Calculations on a neutral Zn atom on In's site in clean InP(001)-2×4 with mixed dimers (2.77 nm² cell) with r²SCAN+rVV10 (remark: includes a rearrangement of the surface) yield a mean length of the Zn atom's bonds to the host (in the second atomic layer (a fourfold site next to one cation)) of 2.35 Å.
Calculations on a neutral Zn atom on Ga's site in GaN(0001)-2×2, N adatom structure, H-covered (1.05 nm² cell) with r²SCAN+rVV10 (remark: the polar slab has an unscreened field) yield a mean length of the Zn atom's bonds to the host (in the top atomic layer (a covered site)) of 1.96 Å, an average bond length between Zn in the third atomic layer and its host neighbors of 2.11 Å and a mean length of the Zn atom's bonds to the host (in the fifth atomic layer) of 2.01 Å.